DFT results

According to DFT-r2SCAN, a neutral nickel-on-iridium antisite in Ni<sub>3</sub>IrGe<sub>2</sub>Si<sub>2</sub> (I4mm) (32-atom cell, from the pure elements) (remark: doubtful: it includes the strain energy of another functional's geometry) has a formation energy of 0.45 eV.
At the DFT-PBE level, Cs2SnBrCl2I3 (Cm) (remark: doubtful) shows a hole mass (harmonic mean over directions) of 0.835 m_e.